compound; symmetry; system; functional; remark; result
gaseous SeH(NHtBu)⁺; -; doublet, cation of: (tert-butylamido)hydridoselenium; ωB97X-D3(BJ); the ion is at best metastable; "center–ligand internuclear distance R(Se–H) 1.473 Å; d(Se–N) 1.763 Å; θ_H-Se-N 94 degrees"
tetragonal TiSrO3; I4/mcm; Os_Ti, total spin moment of 2 μB in the 0 charge state and 1 μB in the -1 charge state; HSE06; "the carrier changes its orbital on the way; depends on the cell's size; may include a distortion of the host itself; from an extrapolated curve; such barriers missed their lab check, and real ones can be far lower"; classical hole-capture energy barrier from the crossing of the configuration-coordinate curves, initial charge -1 1.75 eV
α-quartz GeO2; P3121; Al_Ge, total spin moment of 2 μB in the +1 charge state and 1 μB in the 0 charge state, with a metastable structure in the 0 charge state; r²SCAN; "one charge would lose its carrier to a band; from an extrapolated curve; such values missed their lab check"; "energy released on relaxing charge state +1 from the equilibrium geometry of charge state 0 to its own 0.39 eV; HR factor, q = +1, starting at the q = 0 geometry 8.6"
interstitial molecular N2 in amorphous InGaZnO4 quenched at 270 K/ps; -; -; r²SCAN; "a learned potential made the glass; not checked against measurements; a lower hop is often missed; one hop doesn't show how mobile it is"; standard deviation of the lowest single-hop N2 migration barrier over void-adjacent sites in charge state 0 0.92 eV